Simulation summary

amorphous SiO₂ film surface with an areal OH density of 4.1/nm², HfCl4 adsorbed on a full inhibitor layer of butyl(dimethylamino)dimethylsilane (bound by SiMe2(nBu)(NMe2) + H* → SiC6H15* + C2H7N; 2.1 per nm²), 1.45 nm² cell, gas at 10 Pa
functional: transition-state theory on r2SCAN+rVV10
remark: not checked against measurements; one patch of a glass that a learned potential made; the slab has a lower form; with estimated vibrations
log10 θ_eq of the intact molecule at 250 °C, neglecting reactions: -5.5

low-density a-InGaZnO₄ model with ρ = 5.24 g·cm⁻³, O atom (bonded to 3 In and 1 Zn; 3.81 Å from the defect) at interstitial H (charge +1; as a hydroxyl; nearest metals In at 2.8 Å, Zn at 2.9 Å, In at 3.0 Å, Zn at 3.0 Å and In at 3.1 Å)
functional: LAK on r2SCAN geometries
remark: such values missed their lab check; a learned potential made the glass; includes a lasting rearrangement of the glass
NQCC C_Q for ¹⁷O: -2.46 MHz

diamond cubic Si (Fd-3m), Zn on Si's site next to interstitial F, charge +1, spin 1, about Cs symmetry, nucleus: Si with 4 Si at 2.34 to 2.36 Å, 6.81 Å from the atom with the most spin, mean of 2 alike
functional: DD-PBE0 on HSE06 geometries
remark: the ground state is unsure; not fully relaxed; sensitive to the k-mesh; the isotropic part lacks core polarization
Fermi-contact hyperfine coupling a for silicon-29: -5.39 MHz
anisotropic part b of the silicon-29 hyperfine interaction (where A∥ = a + 2b): -2.54 MHz

dissociation of adsorbed NBN into adsorbed BN and N on Ru(10-15)
functional: harmonic transition-state theory on RPBE//rev-vdW-DF2
remark: the barrier may be too low, as DFT didn't follow the whole path
log10 k_f(200 °C) in s⁻¹: 1.8
log10 k_f(300 °C) in s⁻¹: 3.7
log10 k_f(400 °C) in s⁻¹: 5.1
log10 of the reverse rate coefficient in s⁻¹ per surface site at 300 °C, for unit coverages of the reacting species: -2.1

an adlayer of NO on Mo(111), 1.2 nm² cell
functional: optB88-vdW//rev-vdW-DF2
ΔE_ads per adsorbate (mean, 0.8 nm^-2, negative = exothermic): -3.49 eV
ΔE_ads per adsorbate (mean, 3.3 nm^-2, negative = exothermic): -3.64 eV
ΔE_ads per adsorbate (mean, 7.5 nm^-2, negative = exothermic): -3.33 eV
ΔE_ads per adsorbate (mean, 9.2 nm^-2, negative = exothermic): -3.12 eV

clean (-111) face of HfO₂ in the monoclinic phase, surface Hf atom (bonded to 6 O, and to O of the adsorbate; 0.8 Å below the adsorbate-free surface's top heavy atom; one of 2 alike) beside reacted hexafluoroacetylacetone (enol) (split into C5HF6O2 (on Hf) and H (on O)), coverage 0.76 per nm²
functional: r2SCAN ΔSCF on r2SCAN+rVV10 geometries
remark: its lab check passed, but had no case like this; other products may be lower; less sure for a transition metal in a compound
Hf 4f7/2 chemical shift referenced to the substrate's own Hf 4f7/2 line: -0.15 eV
initial-state contribution to the Hf 4f7/2 core-level shift relative to the substrate peak: -0.28 eV
Hf 4f7/2 core-level shift from the substrate line (final-state part only): 0.13 eV